Calculated properties

DFT (PBEsol) gives IrRu (P6̄m2) an E_form of -0.03 eV atom⁻¹.

DFT (PBEsol) gives Y₂LiNaTe₄ (Cm) an E_form of -1.28 eV atom⁻¹.

DFT (PBEsol) gives HfSiN₂O (Cm) an E_form of -1.79 eV atom⁻¹.

PET-MAD-S 1.6+D3(BJ) (machine-learned potential) predicts that Al₃AsSb₂ (P3m1) (+3% shear strain between [0001] and [1-100]) has a lowest zone-center optical phonon frequency (negative if imaginary) of 46.78 cm-1.

PBE+D3 gives Ba₂Ag₂PBi (P6̄m2) (remark: without LO-TO splitting) a maximum zone-center phonon frequency (no LO-TO splitting) of 159 cm-1.

DFT (PBEsol) gives ZrTaSi2 (Pmm2) (on the lattice of TiTaSi2) an average nearest-neighbor distance ⟨dNN⟩ of 2.578 Å and a Zr-site bond length averaged over the 12 nearest neighbours of 2.785 Å.

DFT (PBEsol) predicts that TaC (Fm3̄m) (on the lattice of PaC) (remark: without LO-TO splitting) has a maximum zone-center phonon frequency (no LO-TO splitting) of 73 cm-1.

DFT (PBE) gives SrAl2ZrO6 (R32) (at 3 GPa) a cell parameter a of 5.274 Å, a c-axis length of 12.81 Å, a crystallographic density Dx of 5.309 g/cm³, an average nearest-neighbor distance ⟨dNN⟩ of 1.962 Å, a distance from zirconium to the closest atom in its first coordination shell of 2.071 Å and a longest Zr bond length in the first coordination shell of 2.071 Å.

r2SCAN+rVV10 gives Sc3TlB (Pm-3m) (at 6 GPa) a N(E) within ~0.2 eV of EF of 0.817 states/eV per atom.

PW91 gives Al₂SrB₂S₇ (R32) a conduction-band effective mass of 0.94 m_e.

DFT (PBEsol) gives Zn₆MgO₇ (R3m) an E_form of -1.63 eV atom⁻¹.

PET-OMat-S (machine-learned potential) predicts that AgMgBaN (F4̄3m) has an E_form of 0.42 eV atom⁻¹.